Calculated properties

Task: estimate the transition-state theory on rev-vdW-DF2//r²SCAN+rVV10 result for the reaction O-H* + Hf(NO3)4 → O-Hf(NO3)3* + HNO3 at a full inhibitor layer of (dimethylamino)trimethylsilane (bound by SiMe3(NMe2) + H* → SiC3H9* + C2H7N; 2.5 per nm²) on amorphous HfO2 film surface with an areal OH density of 6.7/nm² (1.19 nm² slab cell, gas phase at 10 Pa) (remark: not checked against measurements; from a constrained structure, not a true saddle; one patch of a glass that a learned potential made; with estimated vibrations).
Answer: Arrhenius activation energy referenced to the adsorbed state at 250 °C 1.26 eV, log10 of the rate constant from the adsorbed state in s⁻¹ at 250 °C -2.0 and log10 of the reactive sticking probability at 250 °C -15.4